{"compound": "bilayer of α-In2Se3-type Al2Se3 (fourfold side down) in AbBcA CaAbC stacking", "system": "sites lettered from the bottom, anions in capitals", "method": "r2SCAN+rVV10", "remark": "rough, as the gap is nearly or fully closed", "interlayer spacing between the facing atomic planes [Å]": 3.362, "interlayer shear mode of rigid layers [cm-1]": 12.6, "interlayer breathing mode of rigid layers [cm-1]": 26.1}
{"compound": "a bilayer of PtSSe (Se-Pt-S from the bottom) on HfS2 in AbC AcB stacking", "system": "sites lettered from the bottom, anions in capitals, strained to a common lattice", "method": "optB86b-vdW", "remark": "not checked against measurements; sensitive to the choice of valence shells", "interlayer spacing between the facing atomic planes [Å]": 3.038}
{"compound": "a bilayer of PtSSe (S-Pt-Se from the bottom) on ZrS2 in AbC AcB stacking", "system": "sites lettered from the bottom, anions in capitals, strained to a common lattice", "method": "rev-vdW-DF2", "remark": "not checked against measurements; sensitive to the choice of valence shells", "interlayer spacing between the facing atomic planes [Å]": 2.907}
{"compound": "a bilayer of GaSe-type GaInS2 (S-Ga-In-S from the bottom) on SnS2 in AbC AbbA stacking", "system": "sites lettered from the bottom, anions in capitals, strained to a common lattice", "method": "optB86b-vdW", "remark": "not checked against measurements", "interlayer spacing between the facing atomic planes [Å]": 2.975, "electrostatic potential step (vacuum above minus below) [mV]": -315.1, "interlayer shear mode of rigid layers [cm-1]": 18.6, "interlayer breathing mode of rigid layers [cm-1]": 29.6}
{"compound": "AbA BcB-stacked Janus bilayer WSSe (S-W-Se/Se-W-S)", "system": "at +2% biaxial strain, sites lettered from the bottom, anions in capitals", "method": "LDA", "remark": "not checked against measurements", "interlayer spacing between the facing atomic planes [Å]": 3.097, "electrostatic potential step (vacuum above minus below) [mV]": -59.6, "interlayer shear mode of rigid layers [cm-1]": 17.4, "interlayer breathing mode of rigid layers [cm-1]": 27.0, "splitting of the top two valence bands at K [meV]": 75, "mean electrostatic potential at the upper layer's atoms minus the lower's [mV]": -57.3}
{"compound": "an antiparallel bilayer of H-WTe2 on SnS2 in AbC AcA stacking", "system": "sites lettered from the bottom, anions in capitals, strained to a common lattice", "method": "optB86b-vdW", "remark": "not checked against measurements; rough, as the gap is nearly or fully closed; sensitive to the choice of valence shells", "interlayer spacing between the facing atomic planes [Å]": 3.118}
{"compound": "parallel (P) GaSe-type AlSe on SnS2, stacked AbC AbbA from bottom to top", "system": "sites lettered from the bottom, anions in capitals, strained to a common lattice", "method": "rev-vdW-DF2", "remark": "not checked against measurements; sensitive to the choice of valence shells", "interlayer spacing between the facing atomic planes [Å]": 3.061}
{"compound": "bilayer of GaSe-type GaInSe2 (Se-Ga-In-Se from the bottom) on SnSe2 in AbC AbbA stacking", "system": "sites lettered from the bottom, anions in capitals, strained to a common lattice", "method": "r2SCAN+rVV10", "remark": "not checked against measurements", "interlayer spacing between the facing atomic planes [Å]": 3.154, "electrostatic potential step (vacuum above minus below) [mV]": -213.5, "interlayer shear mode of rigid layers [cm-1]": 14.7, "interlayer breathing mode of rigid layers [cm-1]": 24.2, "electron transfer from the lower layer to the upper [×10¹² cm⁻²]": -2.07}
{"compound": "bilayer of H-WSeTe (Se-W-Te from the bottom) on H-WSeTe (Te-W-Se from the bottom) in AbA BaB stacking", "system": "sites lettered from the bottom, anions in capitals", "method": "optB86b-vdW", "remark": "not checked against measurements; sensitive to the choice of valence shells", "interlayer spacing between the facing atomic planes [Å]": 3.151}
{"compound": "SnS2 monolayer on a polar CuBiP2S6 monolayer", "system": "√3×√3 on 1×1 cells, rotated by 30°, the polar layer strained to fit, the polar layer's dipole towards SnS2, which lies on its side with the Cu", "method": "optB86b-vdW", "remark": "not checked against measurements", "interlayer spacing between the facing atomic planes [Å]": 3.030, "electrostatic potential step (vacuum above minus below) [V]": 0.228}
{"compound": "antiparallel bilayer of WGe2N4 in AbBcBbA BaAcAaB stacking", "system": "sites lettered from the bottom, anions in capitals", "method": "LDA", "remark": "not checked against measurements", "interlayer spacing between the facing atomic planes [Å]": 2.728, "interlayer shear mode of rigid layers [cm-1]": 20.3, "interlayer breathing mode of rigid layers [cm-1]": 25.6}
{"compound": "parallel-stacked bilayer PbBr2 of CdI2 type with AbC–AbC layer sequence", "system": "sites lettered from the bottom, anions in capitals", "method": "LDA", "remark": "not checked against measurements", "interlayer spacing between the facing atomic planes [Å]": 2.756, "interlayer shear mode of rigid layers [cm-1]": 15.0, "interlayer breathing mode of rigid layers [cm-1]": 24.5}